Simulation summary

When the (010) surface of Ta2AsP (space group Imm2) (3.4 Å film) is calculated with GGA-PBE (remark: doubtful: the gap is so narrow that the bands may be crossed or inverted), the calculated E_g (direct) is 0.061 eV.
We ran PBE+D3(BJ) on Ti2Sn2AsSe7 (space group P3m1) (far pair) and found that its calculated HOMO-LUMO gap is 0.000 eV.
When W3S5Te (space group Cm) is calculated with PET-MAD-S 1.6+D3(BJ) (machine-learned potential), the V/N is 19.4 Å³ per atom.
We ran GGA-PBE on the (001) surface of PdAs2 (space group Pa-3) (12.2 Å film) and found that its WF is 4.95 eV.
When the (010) Ba2Sn surface (space group Pnma) (11.1 Å film) is calculated with WC, the calculated E_g is 0.26 eV.
When ordered Al0.5In0.5P (space group P-4m2) is calculated with WC, the V/N is 22.8 Å³ per atom.
When Al on the Hg site (Al_Hg) in LiAc4HgGe2 (space group R-3m) (1 in 4) is calculated with PET-OMat-S (machine-learned potential), the substitution energy E_sub is 0.38 eV.
We ran GGA-PBE on the (11-20) ordered ZnS0.5Se0.5 surface (space group R3m) (7.8 Å film) (remark: doubtful: it includes the strain energy of another functional's geometry) and found that its surface energy per unit area is 0.31 J m⁻².
When a neutral Zn vacancy defect (Vac_Zn) (site 1 of 3) in MgHgZn3S5 (space group Cm) (30-atom cell) is calculated with GGA-PBE (remark: doubtful: the moment doesn't fit the electron count, so bands are partly filled on this k-mesh), the net spin magnetisation per cell is 0.997 μ_B and the highest spin magnetic moment among all atomic sites is 0.131 μ_B.
When the (100) VSnO4 surface (space group Cmmm) (6.5 Å film) is calculated with PW91, the E_vac − E_CBM is 6.14 eV.
We ran PET-MAD-S 1.6+D3(BJ) (machine-learned potential) on In2AlGaS6 (space group R3) and found that its Voigt–Reuss–Hill shear modulus is 32.97 GPa, its Hill-averaged Young's modulus is 88.43 GPa, its highest phonon frequency at q = 0 for the cell used in the calculation is 377.7 1/cm, its energy relative to the composition-weighted average of InGaS3 and InAlS3 in their R32 forms is -0.095 meV atom⁻¹, its ν_H is 0.341 and its polycrystalline longitudinal elastic wave velocity v_l is 5.584 km/s.
We ran GGA-PBEsol on ordered AlP0.75Sb0.25 (space group R3m) and found that its V/N is 22.4 Å³ per atom.